First-principles data

Task: estimate the r2SCAN result for monoclinic ScGa2N3 in Cm, #8.
Answer: electron band mass 0.23 m_0

Task: estimate the PBEsol result for Pb2ZrTiO6 in Pmm2 (+1.6% biaxial strain in the (001) plane).
Answer: cell parameter a 4.076 angstrom, unit-cell parameter b 8.068 angstrom, unit-cell parameter c 4.178 angstrom, crystallographic density D_x 7.850 g/cm^3, average nearest-neighbor distance 2.043 angstrom and shortest bond length from Pb to its first coordination sphere 2.474 angstrom

Task: estimate the PBE result for trigonal Cd2ZnS2Se in P3m1, #156 ([11-20] axis strained uniaxially by +1.2%).
Answer: cell parameter a 4.142 angstrom, unit-cell parameter c 10.15 angstrom, crystallographic density D_x 4.731 g/cm^3, average nearest-neighbor distance 2.483 angstrom, shortest bond length from Zn to its first coordination sphere 2.351 angstrom and maximum first-shell Zn–neighbour separation r_max 2.530 angstrom

Q: What does r2SCAN give for a two-dimensional (2D) nanosheet of NiPS3 (biaxial in-plane strain ε = +4.5%) (remark: doubtful)?
A: The lowest zone-center optical phonon frequency (negative if imaginary) is 73.98 cm^-1.

Q: What does B3LYP give for monoclinic Mg4SeTe3 in Cm, #8 (biaxially strained by +1.5% in the (001) plane)?
A: The theoretical E_gap is 3.17 eV.

Task: estimate the PBE result for trigonal Mo4S5Se3 in P3m1, #156 (remark: doubtful: it includes the strain energy of another functional's geometry).
Answer: ΔH_f -0.77 eV atom⁻¹

Q: What does r2SCAN give for Na in Im-3m?
A: The density of electronic states g(E) within roughly 0.2 eV on either side of the Fermi level is 0.443 states/eV per atom, the mean Fermi speed is 11.20 10⁵ m/s, the VRH shear modulus G is 2.87 GPa, the isotropic Young's modulus in the Voigt–Reuss–Hill (VRH) scheme is 7.66 GPa, the elastic tensor component C11 is 8.80 GPa and the elastic tensor component C12 is 7.22 GPa.
In the lab, it shows a shear modulus of 2.53 GPa, a Young's modulus of 6.8 GPa (bcc, 298 K), a C11 of 7.59 GPa (single crystal, 298 K) and a C12 of 6.3 GPa (single crystal, 298 K).

Q: What does r2SCAN give for CsBa2AsBr2 in P-6m2 (remark: without LO-TO splitting)?
A: The highest Γ-point phonon frequency is 159 cm^-1.

Q: What does GLLB-SC give for a two-dimensional (2D) nanosheet of WMoS4 (biaxial in-plane strain ε = -0.5%)?
A: The electron band mass is 0.38 m_0.

Task: estimate the PBE result for rhombohedral Co3SeSn2S in R3m, #160.
Answer: density of electronic states g(E) within roughly 0.2 eV on either side of the Fermi level 0.480 states/eV per atom, spin polarization P close to the Fermi level 59.23 % and highest spin moment of any atom 0.349 Bohr magnetons

Q: What does SCAN give for SrAu5 in P6/mmm (remark: doubtful)?
A: The density of electronic states g(E) within roughly 0.2 eV on either side of the Fermi level is 0.380 states/eV per atom.

Q: What does PBEsol give for TaNbO5 in I4mm?
A: The electron band mass is 0.39 m_0.